First-principles data

Within r²SCAN+rVV10, MoF6 adsorbed on (0001)-oriented 4H-SiC whose topmost Si atoms each carry one OH (cell footprint 0.98 nm²) (remark: not checked against measurements; an electron probably moves on adsorption; on the hexagonally stacked one of this polytype's two terraces) is found to have a molecular adsorption energy (negative if bound) of -0.34 eV.
Within r²SCAN+rVV10, MoF6 adsorbed on a full inhibitor layer of butylphosphonic acid (bound by BuPO3H2 + OH* → PC4H10O3* + H2O; 3.4 per nm²), less one molecule per cell, on a-SiO$_{2}$ with a surface OH coverage of 4.1 per nm² (cell footprint 1.45 nm²) (remark: not checked against measurements; includes a rearrangement of the surface; one patch of a glass that a learned potential made; the slab has a lower form) is found to have a molecular adsorption energy (negative if bound) of -1.09 eV.
MoO2Cl2 adsorbed on a full inhibitor layer of ethanethiol (bound by EtSH + OH* → C2H5S* + H2O; 4.5 per nm²), less one molecule per cell, on amorphous Al2O3 with 7.2 OH per nm² (1.11 nm² cell) was studied in rev-vdW-DF2//r²SCAN+rVV10 (remark: not checked against measurements; one patch of a glass that a learned potential made; the slab has a lower form), where its molecular adsorption energy (negative if bound) equals -0.98 eV.
Butanethiol adsorbed on bare NiSi(010) slab cut from the Pnma cell with b as its shortest edge (cell footprint 1.13 nm²) was studied in optB88-vdW//r²SCAN+rVV10 (remark: not checked against measurements; the slab has a lower form), where its molecular adsorption energy (negative if bound) equals -1.20 eV.
Within RPBE//r²SCAN+rVV10, MoOF4 adsorbed on W (110), bare (cell footprint 1.13 nm²) (remark: not checked against measurements; the adsorbed molecule has a nearly broken bond) is found to have a molecular adsorption energy (negative if bound) of -2.11 eV.
Within r²SCAN+rVV10, H2O adsorbed on a full inhibitor layer of acetylacetone (enol) (bound by Hacac + NH2* → C5H7O2* + NH3; 3.4 per nm²) on a-Si$_{3}$N$_{4}$ with 4.3 NH$_{2}$/nm² and 4.3 NH/nm² (cell footprint 1.16 nm²) (remark: this method missed its lab check on layers' densities and losses; one patch of a glass that a learned potential made; the slab has a lower form) is found to have a molecular adsorption energy (negative if bound) of -0.40 eV.
Within rev-vdW-DF2//r²SCAN+rVV10, bis(ethylcyclopentadienyl)ruthenium adsorbed on a full inhibitor layer of methanesulfonic acid (bound by MeSO3H → CH3SO3* + ½ H2; 5.4 per nm²) on Cu (111), bare (cell footprint 1.48 nm²) (remark: not checked against measurements; the reference layer relaxed to a lower form) is found to have a molecular adsorption energy (negative if bound) of -0.58 eV.
Within r²SCAN+rVV10, tricarbonyl(trimethylenemethane)ruthenium adsorbed on a full inhibitor layer of acetylacetone (enol) (bound by Hacac + OH* → C5H7O2* + H2O; 3.0 per nm²) on hydroxylated monoclinic ZrO$_{2}$ ($\bar{1}$11) surface with a bridging OH density of 4.5 nm⁻² (cell footprint 1.33 nm²) (remark: not checked against measurements) is found to have a molecular adsorption energy (negative if bound) of -0.47 eV.